With PBEsol, we obtain for the (100) surface plane of CaPdBi (space group Pnma) (14.8-Å-thick slab) a calculated E_gap of 0.0 eV.
Calculations on Nb substituting for U in UPd2Ga (space group Pnma) (25% Nb) with PBEsol yield a D(E) averaged from about 0.4 eV below to about 0.4 eV above EF of 1.548 states/eV per atom, a spin polarization around the Fermi energy of 59.10 %, a total spin magnetic moment of the cell of 6.276 Bohr magnetons and a max. atomic spin moment ms of 1.886 Bohr magnetons.
Calculations on V_S^0 in Sc2TeS (space group P63/mmc) (supercell size: 32 atoms) with PBEsol yield a D(E) averaged from about 0.4 eV below to about 0.4 eV above EF of 0.488 states/eV per atom.
Calculations on Mo12PtGe3 (space group Pmmm) with r2SCAN yield a lattice parameter a of 4.945 Å, a cell length b of 4.953 Å and a lattice constant c of 9.898 Å.
Calculations on W_Sn in silver zinc tin sulfide (space group I-42m) (substitution level 1/4) with r2SCAN yield a substitutional energy of 1.1 eV.
With PBEsol, we obtain for an atomically thin sheet of copper aluminum ditelluride an ionization potential (IP) of 4.5 eV.
With r2SCAN+rVV10, we obtain for Au_Zn^0 in Zr3RhNiAuZn3 (space group P3) (supercell size: 27 atoms) a D(E) averaged from about 0.4 eV below to about 0.4 eV above EF of 0.624 states/eV per atom.
With PET-OMat-S (machine-learned potential), we obtain for V_La^0 in La2Ru3RhGe4 (space group P-4m2) (30-site supercell, all Δμ = 0 relative to the elemental phases) an E_form of 4.0 eV.
Calculations on the (10-10) surface plane of MgYPd4Sn2 (space group R-3m) (6.7-Å-thick slab) with HSE06 yield a D(E) averaged from about 0.2 eV below to about 0.2 eV above EF of 0.383 states/eV per atom.
With HSEsol+SOC, we obtain for Al2C (space group P63/mmc) a D(E) averaged from about 0.4 eV below to about 0.4 eV above EF of 0.021 states/eV per atom.
With mBEEF, we obtain for an atomically thin sheet of VPt4S3Se7 (space group Cm) (2 ML) a net magnetic moment μ of 0.1 μB/atom.
With PBEsol, we obtain for the (11-20) surface plane of Sc2SbTe (space group R3m) (6.0-Å-thick slab) a vacuum work function of 3.9 eV.